DFT results

Task: estimate the PBEsol result for Sr2UAg2S5 (C2/m).
Answer: calculated band gap 0.00 eV

Q: What does HSE06 give for NbW2MoTe8 (Pmm2) (remark: doubtful: the average over energy may be far from the value at the Fermi level itself, and can even change the other way)?
A: The density of states within about 0.4 eV of the Fermi level is 0.223 states/eV per atom.